Computed values

We ran PBE0-D3(BJ)/SMD//B3LYP-D4 with 12 explicit outer waters on the loss of H⁺ and H2O from the neutral complex [Bi(C6H5O7)(H2O)4] to form [Bi(C6H4O7)(H2O)3]⁻ in water (ligand, in any protonation state: citrate) (remark: the same calculation in ωB97M-V/SMD missed its lab check; the method's mean absolute error on like measurements is 2.2 log units) and found that its dissociation constant (pKa, 25 °C) is 4.6.
When a Si dangling bond (backed by two O and one Si) near the interface of SiO2 on Si(110) (1.4 Å into the amorphous SiO2 from interface 1, total charge 0, reaction: Si• + H2 → Si-H + H) is calculated with RPBE (remark: one path at one site in one model; the same calculation in HSE06 missed its lab check), the reaction energy at infinite separation of reactants and products is 0.98 eV.
When the gas-phase ligand exchange Ti(N(CH3)2)2Cl2 + SiH3N(CH3)2 → Ti(N(CH3)2)3Cl + SiH3Cl is calculated with transition-state theory with Eckart tunneling on ωB97M-V//ωB97X-D3(BJ) (remark: not checked against measurements), the log10 of the high-pressure-limit rate constant (cm³ molecule⁻¹ s⁻¹) at 100 °C is -25.4, the log10 of the high-pressure-limit rate constant (cm³ molecule⁻¹ s⁻¹) at 200 °C is -23.7, the log10 of the high-pressure-limit rate constant (cm³ molecule⁻¹ s⁻¹) at 300 °C is -22.5 and the log10 of the high-pressure-limit rate constant (cm³ molecule⁻¹ s⁻¹) at 400 °C is -21.7.
We ran binary-encounter-Bethe (BEB) theory on G0W0 levels//ωB97X-D3(BJ) on gaseous Si(OMe)2 (name: dimethoxosilicon) (remark: not checked against measurements) and found that its total cross section for ionization by electron impact at 70 eV is 12.6 Å², its total cross section for ionization by electron impact at 100 eV is 12.4 Å², its total cross section for ionization by electron impact at 200 eV is 10.0 Å², its total cross section for ionization by electron impact at 500 eV is 5.95 Å² and its total cross section for ionization by electron impact at 1000 eV is 3.62 Å².
We ran r²SCAN+rVV10//rev-vdW-DF2 on Si3H8(ads) → SiH3SiH2SiH2(ads) + H(ads) over O-precovered (12.3 per nm²) Ru/Si-terminated RuSi(110) of the CsCl type (lateral cell area: 0.97 nm²) (remark: the same calculation in rev-vdW-DF2 missed its lab check on clean surfaces' barriers; the layer has a lower arrangement that the search missed; the surface itself rearranges; counts from the reactant's rearranged layer; the search may have missed a lower arrangement of the layer; may include a further rebuilding of the surface; any barrier to entering the layer is left out) and found that its apparent activation barrier, referenced to the gas-phase reactant is 0.09 eV.
When Cl on O's site in amorphous In-Ga oxide (In:Ga = 3:1) (at an O site originally bonded to In at 2.15 Å, In at 2.16 Å, In at 2.17 Å, In at 2.21 Å) is calculated with HISS (remark: a learned potential made the glass; not checked against measurements; one site in one model; includes a lasting rearrangement of the glass), the Fermi level, counted upwards from the conduction band minimum, at which the ion takes two electrons and parts into a neutral O vacancy and a distant ion (charge +1) is 0.75 eV.
When an O atom (neighbours Zn at 1.97 Å (which has 4 O), Zn at 2.01 Å (4 O), In at 2.10 Å (5 O), In at 2.34 Å (6 O)) in a-InZnO (In:Zn = 1:3) (defect-free, melt-quenched sample 5, broadened by 1 eV, energy scale aligned to the experimental peak of ZnO) is calculated with r²SCAN with a full core hole (remark: such values missed their lab check; a learned potential made the glass), the rising-edge energy at 0.25 Mb in the O K-edge absorption spectrum is 531.76 eV, the normalized first moment of the O K-edge XAS spectrum over 528–548 eV is 538.50 eV, the O K-edge NEXAFS peak position (1st of 2) is 533.7 eV and the energy of the 2nd of 2 maxima in the oxygen K-edge X-ray absorption spectrum is 539.6 eV.
When lithium in place of an titanium atom in amorphous Ti42Si8N50 (sample mean, one value per site) is calculated with RPBE on r²SCAN geometries (remark: not checked against measurements; a learned potential made the glass), the energy of substitution with Li and Ti chemical potentials taken from the bulk elements is 0.80 eV.
We ran hybrid DFT (HSE06) on a P vacancy near the interface of Al2O3 on In-terminated InP(001) (1.9 Å into the InP from interface 2, the lower cation-terminated (001) face of InP against Al2O3, at a site bonded to 4 In) (remark: one site in one model; the defect moves or rebonds away from this site; includes a wider rearrangement of the stack; this method missed its lab check) and found that its Fermi level position above the InP VBM where the stable charge state changes between +3 and +1 is 1.04 eV, its distance below the InP CBM of the Fermi level at which charge states +3 and +1 have equal formation energy is 0.28 eV, its trap energy E_T − E_V for the +3/+1 transition, with respect to the a-Al2O3 valence band is 2.34 eV and its trap depth below the conduction band of amorphous Al2O3, +3/+1 transition is 3.10 eV.
When a surface O atom (bonded to 2 Hf, and to Si of the adsorbate; 0.1 Å above the adsorbate-free surface's top heavy atom) beside reacted SiF4 (split into F3Si (on Hf and O) and F (on Hf)) on pristine (001) facet of m-HfO2 (θ = 0.95 nm⁻²) is calculated with HSE06 ΔSCF on r²SCAN+rVV10 geometries (remark: its lab check passed, but had no case like this; the surface is metastable, as it has a lower form; other products may be lower), the O 1s binding energy (referenced to the vacuum level of the adsorbate-free surface, calibrated to one measured line) is 538.07 eV and the O 1s binding energy shift relative to the substrate peak is 2.03 eV.
When the CHCCCHCO* fragmentation step giving CHCCCH* + CO* on an Rh(100) slab is calculated with RPBE//rev-vdW-DF2 (remark: not checked against measurements), the reaction energy with each species adsorbed separately is -1.07 eV.
We ran LAK on r²SCAN geometries on an O atom (bonded to 3 In and 1 Zn; 2.96 Å from the defect) at an O vacancy with one H 4.6 Å away (charge +1; as H on metal; the missing O was bonded to 1 In and 3 Zn; the metals nearest to the vacant site are Zn at 1.9 Å, Zn at 2.3 Å, In at 2.6 Å, Zn at 2.9 Å and Ga at 3.2 Å) in a-InGaZnO4 model prepared by cooling at 270 K/ps (remark: such values missed their lab check; a learned potential made the glass; includes a lasting rearrangement of the glass) and found that its ¹⁷O quadrupole coupling C_Q (eQV_zz/h) is -1.84 MHz.
When Te on Si's site next to Te on Si's site in diamond cubic Si in Fd-3m (charge +1, spin 1/2, about C3v symmetry, nucleus: Si with 3 Si at 2.33 to 2.35 Å and 1 Te at 2.57 Å, 4.88 Å from the atom with the most spin, mean of 3 alike) is calculated with DD-PBE0 on HSE06 geometries (remark: probably depends on the cell's size; the isotropic part lacks core polarization), the A_iso(²⁹Si) is -1.91 MHz and the axial component b of the ²⁹Si hyperfine tensor (A∥ = a + 2b) is -0.88 MHz.
When a C atom (bonded to 3 Si at 1.88 to 1.91 Å and 1 P at 1.89 Å; bonded to the added P; 1.3 Å into the 4H-SiC from the interface at the Si face (0001) of 4H-SiC) at a C dangling bond (backed by three C, a C on a Si site of the top layer) with P in place of the C (charge 0; 0.6 Å into the 4H-SiC from the interface at the Si face (0001) of 4H-SiC) in a stack of SiO2 on the polar faces of 4H-SiC (model 4) is calculated with HSE06 ΔSCF (remark: atoms' shifts narrowly missed their lab check; one small model of the interface), the shift in the carbon 1s core-electron binding energy from its mean inside the pristine 4H-SiC is 0.42 eV.
When Mn-for-Cu substitution at the Al-terminated θ-CuAl2(001) ∥ 2L graphene CSL interface (one solute atom in 1.08 nm², cells matched 3:20 at the surfaces, in-plane twist 15°, graphene strains 3.5% and -0.4%) is calculated with RPBE+D4 (remark: not checked against measurements; an idealized interface, with no sites tried inside the graphene; its dispersion energy is unsure; its electronic state is unsure), the lowest segregation energy, referenced to a substitutional site in bulk CuAl2 (negative values favour segregation) is 0.06 eV.
We ran ωB97X-D3(BJ) on the gas-phase ligand exchange Mo(CH2CHCH2)Cp(CO)2 + AlH(CH3)2 → MoHCp(CO)2 + Al(CH2CHCH2)(CH3)2 and found that its entropy of the singlet transition state for step 1 of 2 relative to the separated reactants at 298 K and 1 bar is -183.9 J/(mol K) and its vibrational zero-point term in H(TS) − H(separated reactants) for elementary step 1 of 2 along the singlet route is 3.3 kJ/mol.